DFT (r2SCAN) predicts that monoclinic Ti4Si3Ge (space group P2/m, No. 10) (+2.4% biaxial strain in the (001) plane) has a density of states within about 0.2 eV of the Fermi level of 0.493 states/eV per atom. SCAN gives LaCu2 (space group P6/mmm) a density of states within about 0.2 eV of the Fermi level of 0.587 states/eV per atom and a mean Fermi velocity of 5.703 10⁵ m/s. B3LYP predicts that cubic CsKPtF6 (space group F-43m, No. 216) (+3% uniaxial strain along [111], other dimensions held) has a computed band gap of 5.1 eV. Measurements on Ba0.5Sr0.5TiO3 (alloy, Pm-3m) find an electronic permittivity of 5.37 (298 K, square of refractive index, film deposited at 0% OMR, refractive index squared) and a refractive index of 2.45 (film, at 470 nm, 298 K). DFT (PBEsol) gives orthorhombic BaSrTi2O6 (space group Amm2, No. 38) (+3% biaxial strain in the (001) plane) a lowest optical phonon at the zone centre (negative if imaginary) of -222.4 cm⁻¹, a mean electronic relative permittivity of 6.118 and a long-wavelength refractive index (mean over directions) of 2.473. DFT (PBE) gives monoclinic ZrGe3Si2N8 (space group Pm, No. 6) (remark: doubtful) an energy of formation of -0.5 eV/atom. DFT (PBE) gives monoclinic YSc3In2N6 (space group Cm, No. 8) an energy of formation of -1.1 eV/atom. MACE-MPA-0 (machine-learned potential) predicts that orthorhombic tridymite (SiO2) (space group C2221, No. 20) (-2% uniaxial strain along [001]) has an energy relative to the unstrained cell of 1.236 meV/atom and a uniaxial stress, positive in tension of -1.253 GPa. PET-OMAD-S (machine-learned potential) gives monoclinic TaW3Ag (space group Cm, No. 8) (+1% uniaxial strain along [001]) a volume of 16 Å³/atom.